Simulation summary

## B2 LiTl (110), 21.7 Å film
rev-vdW-DF2 results
remark: doubtful
density of states within about 0.2 eV of the Fermi level: 0.324 states/eV per atom

## tetragonal U2Co2Sn (100) in P4/mbm, no. 127, 3.6 Å film
r2SCAN results
remark: doubtful
density of states within about 0.2 eV of the Fermi level: 0.803 states/eV per atom
spin polarisation near the Fermi level: 38.64 %
largest spin moment on one atom: 2.627 μB

## Sc4PdIn3 in P4/mmm, (110) surface, 7.0 Å film
r2SCAN results
density of states within about 0.2 eV of the Fermi level: 0.834 states/eV per atom

## rhombohedral Ta5Mo2 (0001) in R-3m, no. 166, 6.5 Å film
HISS results
density of states within about 0.2 eV of the Fermi level: 1.043 states/eV per atom

## tetragonal BaRhIrSn2 (100) in I-4m2, no. 119, 4.4 Å film
r2SCAN results
density of states within about 0.2 eV of the Fermi level: 0.743 states/eV per atom

## CoPtNi3Al3 in P4mm, (110) surface, 8.0 Å film
r2SCAN+rVV10 results
density of states within about 0.2 eV of the Fermi level: 0.645 states/eV per atom

## monoclinic HfTaS2Se2 in Cm, no. 8, isolated sheet, 2 layers
optB88-vdW results
density of states within about 0.2 eV of the Fermi level: 0.387 states/eV per atom

## orthorhombic Mg2LaPt (010) in Cmcm, no. 63, 10.3 Å film
PBEsol results
density of states within about 0.2 eV of the Fermi level: 0.677 states/eV per atom

## LaYAgZn in P4mm, (110) surface, 7.7 Å film
EV93 results
remark: doubtful
density of states within about 0.2 eV of the Fermi level: 1.035 states/eV per atom

## tetragonal Mg2La3In (101) in P4/mmm, no. 123, 14.8 Å film
HISS results
density of states within about 0.2 eV of the Fermi level: 0.791 states/eV per atom

## orthorhombic InAlBSb3 in Imm2, no. 44
r2SCAN+D3(BJ) results
density of states within about 0.2 eV of the Fermi level: 0.029 states/eV per atom

## tetragonal Zr5VRu4 (110) in P4/mmm, no. 123, 6.8 Å film
PBEsol results
remark: doubtful
density of states within about 0.2 eV of the Fermi level: 0.896 states/eV per atom
spin polarisation near the Fermi level: 1.85 %
largest spin moment on one atom: 2.119 μB

## tetragonal IrCoGe4 in P4/mmm, no. 123
BLYP results
density of states within about 0.2 eV of the Fermi level: 0.411 states/eV per atom

## rhombohedral Nb3WC4 (11-20) in R-3m, no. 166, 7.8 Å film
HSE06 results
density of states within about 0.2 eV of the Fermi level: 0.354 states/eV per atom

## tetragonal Pt5NiCu4 (110) in P4/mmm, no. 123, 7.7 Å film
r2SCAN results
density of states within about 0.2 eV of the Fermi level: 0.771 states/eV per atom
spin polarisation near the Fermi level: -28.74 %
largest spin moment on one atom: 1.160 μB

## trigonal MnTe2 in P-3m1, no. 164
r2SCAN+rVV10 results
density of states within about 0.2 eV of the Fermi level: 0.396 states/eV per atom
mean Fermi velocity: 6.263 10⁵ m/s
spin polarisation near the Fermi level: 66.76 %
shear modulus (Hill average): 13.56 GPa
Young's modulus (Hill average): 36.04 GPa
elastic constant C11: 74.43 GPa